First-principles data

Within r2SCAN on HSE06 geometries, B replacing Ga complexed with Be replacing Ga (B_Ga–Be_Ga) in gallium(III) nitride (charge 0, spin 1/2, about Cs symmetry, nucleus: Ga with 4 N at 1.94 to 1.98 Å, 4.02 Å from the atom with the most spin, mean of 2 alike) is found to have a C_Q(⁶⁹Ga) of -8.58 MHz and a ∫(ρ↑ − ρ↓) dV over the atom's Voronoi cell of 0.005 electrons.